Simulation summary

formula & space group & functional & remark & result \\
\hline
LiVF$_{3}$ & R3c, rhombohedral & r2SCAN+U & - & heat of formation -3.05 eV/atom \\
Te & R$\bar{3}$m, rhombohedral & r2SCAN+rVV10 & - & Im ε$_{inter}$ at ħω = 3 eV 0.20; Im ε$_{inter}$ at ħω = 5 eV 0.10 \\
Rh$_{2}$MnSi & Fm$\bar{3}$m, cubic & DFT (r2SCAN) & - & normalized volume derivative of the magnetic moment, (V/M)(dM/dV) 0.19; bulk modulus (K) 227 GPa \\
Ti5Rh6Ge & P2/m & DFT (r2SCAN) & metallic, and in good metals electrons carry most of the heat & bulk-to-shear modulus ratio 2.58; compressional wave velocity 5.96 km/s; transverse sound velocity 3.01 km/s; mean sound velocity v$_{m}$ 3.38 km/s; Debye characteristic temperature 412 K; κ$_{ph}$,min 1.1 W m⁻¹ K⁻¹ \\